Computed values

Task: estimate the LAK result for SrAsO3 (C2/m) (remark: doubtful).
Answer: CBM effective mass 0.28 mₑ

Q: What does HISS give for GdYSc2O6 (Pmn2_1)?
A: The CBM effective mass is 1.78 mₑ.